Computed values

bare GaN(10-10), C atom (in C3H7O; bonded to 3 H and C; C-C 1.52 Å) of reacted iPrOH (split into C3H7O (on Ga) and H (on N)), coverage 1.01 per nm² by r2SCAN ΔSCF on r2SCAN+rVV10 geometries (remark: its lab check passed, but had no case like this; other products may be lower) -> C 1s binding energy (referenced to the vacuum level of the adsorbate-free surface, calibrated to one measured line) 289.29 eV
α-cristobalite SiO2(101) surface with 4.9 single silanol groups per nm², C atom (in C3H11AlNO3; bonded to 3 H and N; one of 3 alike) of the adsorbed product of the step O-AlH2(NMe3)* + O3 → O-AlH(NMe3)(OOOH)* (earlier: AlH3(NMe3) binds at O-H and loses H as H2), adsorption density 0.61 nm⁻² by r2SCAN ΔSCF on r2SCAN+rVV10 geometries (remark: its lab check passed, but had no case like this; the product may have lower forms) -> C 1s binding energy (referenced to the vacuum level of the adsorbate-free surface, calibrated to one measured line) 292.26 eV
adsorbate-free Cu(111), C atom (bonded to 3 H and O) of intact adsorbed OCH3, adsorption density 1.14 nm⁻² by RPBE ΔSCF on r2SCAN+rVV10 geometries -> C 1s core-level binding energy relative to EF (calibrated against one experimental peak) 285.82 eV
hydroxyl-terminated α-Al2O3(0001) at a bridging OH coverage of 15.3 nm⁻², C atom (in a molecule with no bond to the surface; bonded to 3 H and Si; one of 3 alike) of intact adsorbed trimethyl(pyrrolidino)silane, adsorption density 0.73 nm⁻² by r2SCAN ΔSCF on r2SCAN+rVV10 geometries (remark: its lab check passed, but had no case like this) -> C 1s binding energy (referenced to the vacuum level of the adsorbate-free surface, calibrated to one measured line) 288.78 eV
bare GaAs(110), C atom (bonded to 3 H and N; one of 4 alike) of intact adsorbed SiMe2(NMe2)2, coverage 0.74 per nm² by HSE06 ΔSCF on r2SCAN+rVV10 geometries (remark: its lab check passed, but had no case like this) -> C 1s binding energy (referenced to the vacuum level of the adsorbate-free surface, calibrated to one measured line) 290.94 eV
adsorbate-free Mo(110), C atom (bonded to H, 2 C and Ru, and to Mo of the surface; C-C 1.43 to 1.50 Å, C-Ru 2.25 Å, C-surface Mo 2.55 Å) of intact adsorbed (benzene)(1,3-cyclohexadiene)ruthenium, adsorption density 0.89 nm⁻² by RPBE ΔSCF on r2SCAN+rVV10 geometries (remark: its lab check passed, but had no case like this; partly dissociated, with a bond stretched by over 18%) -> C 1s core-level binding energy relative to EF (calibrated against one experimental peak) 284.41 eV
bare Pt(111), C atom (in CH3Ga; bonded to 3 H and Ga) of reacted GaMe3 (split into CH3Ga (on Pt) and 2 × CH3 (on Pt)), coverage 0.94 per nm² by r2SCAN ΔSCF on r2SCAN+rVV10 geometries (remark: its lab check passed, but had no case like this; other products may be lower) -> C 1s core-level binding energy relative to EF (calibrated against one experimental peak) 283.58 eV
hydroxyl-terminated monoclinic HfO2 (-111) (terminal OH: 2.3 nm⁻², bridging OH: 2.3 nm⁻², H2O: 2.3 nm⁻²), C atom (in C9H17N2Zr; bonded to 3 H and N; one of 4 alike) of the adsorbed product of the step O-H* + ZrCp(NMe2)3 → O-Zr(C5H5)(NMe2)2* + HNMe2, adsorption density 0.76 nm⁻² by PBEsol ΔSCF on r2SCAN+rVV10 geometries (remark: its lab check passed, but had no case like this; the product may have lower forms) -> C 1s binding energy (referenced to the vacuum level of the adsorbate-free surface, calibrated to one measured line) 290.00 eV
bare CoSi2(111), ending in a Si-Co-Si trilayer, C atom (in CH3In; bonded to 3 H and In) of reacted InMe3 (split into CH3In (on Co and Si), CH3 (on Co and Si) and CH3 (on Si)), coverage 0.91 per nm² by RPBE ΔSCF on r2SCAN+rVV10 geometries (remark: its lab check passed, but had no case like this; other products may be lower) -> C 1s core-level binding energy relative to EF (calibrated against one experimental peak) 283.68 eV
hydroxylated (111) surface of bixbyite-type Y2O3 with a bridging OH coverage of 3.1 nm⁻², C atom (in C2H5O; bonded to 2 H, O and C) of reacted EtOH (split into C2H5O (on Y) and H (on O)), adsorption density 0.52 nm⁻² by r2SCAN ΔSCF on r2SCAN+rVV10 geometries (remark: its lab check passed, but had no case like this; other products may be lower) -> C 1s binding energy (referenced to the vacuum level of the adsorbate-free surface, calibrated to one measured line) 290.21 eV
Ru(0001), with a quarter layer of O in hcp hollows (2×2), C atom (in a molecule with no bond to the surface; bonded to 3 H and Si; C-Si 1.87 Å) of intact adsorbed SiMe3(OEt), coverage 0.99 per nm² by r2SCAN ΔSCF on r2SCAN+rVV10 geometries (remark: its lab check passed, but had no case like this) -> C 1s core-level binding energy relative to EF (calibrated against one experimental peak) 283.74 eV
hydroxylated monoclinic ZrO2(-111), with 4.5 bridging OH per nm², C atom (bonded to 3 H and C) of intact adsorbed SiMe3(OEt), coverage 0.75 per nm² by PBEsol ΔSCF on r2SCAN+rVV10 geometries (remark: its lab check passed, but had no case like this; a bond of the surface opens) -> C 1s binding energy (referenced to the vacuum level of the adsorbate-free surface, calibrated to one measured line) 290.21 eV
pristine NiSi(010) in the Pnma setting with b as the smallest lattice parameter, C atom (bonded to 3 H and C; one of 9 alike) of intact adsorbed Ta(NtBu)(NEt2)3, adsorption density 0.44 nm⁻² by PBEsol ΔSCF on r2SCAN+rVV10 geometries (remark: its lab check passed, but had no case like this; the thin slab distorts; the surface is metastable, as it has a lower form) -> C 1s core-level binding energy relative to EF (calibrated against one experimental peak) 285.57 eV
clean (100)-oriented MgO surface, C atom (in a molecule with no bond to the surface; bonded to 3 H and C; one of 2 alike) of intact adsorbed Ru(EtCp)2, adsorption density 0.71 nm⁻² by r2SCAN ΔSCF on r2SCAN+rVV10 geometries (remark: its lab check passed, but had no case like this) -> C 1s binding energy (referenced to the vacuum level of the adsorbate-free surface, calibrated to one measured line) 289.50 eV
Si(100)-(2×1), with one F on each dimer atom, C atom (bonded to 3 H and N; one of 8 alike) of intact adsorbed Ti(NMe2)4, coverage 0.85 per nm² by r2SCAN ΔSCF on r2SCAN+rVV10 geometries (remark: its lab check passed, but had no case like this; partly dissociated, with a bond stretched by over 18%; at best metastable, as a reacted form is lower) -> C 1s binding energy (referenced to the vacuum level of the adsorbate-free surface, calibrated to one measured line) 291.79 eV
NH2- and NH-covered beta-phase Si3N4(0001) (6.0 and 6.0 per nm², respectively), C atom (in a molecule with no bond to the surface; bonded to 2 C and Si) of intact adsorbed SiPh(OMe)3, adsorption density 0.67 nm⁻² by PBEsol ΔSCF on r2SCAN+rVV10 geometries (remark: its lab check passed, but had no case like this; less sure, as electrons probably drifted into a level that the hole pulls down) -> C 1s binding energy (referenced to the vacuum level of the adsorbate-free surface, calibrated to one measured line) 289.01 eV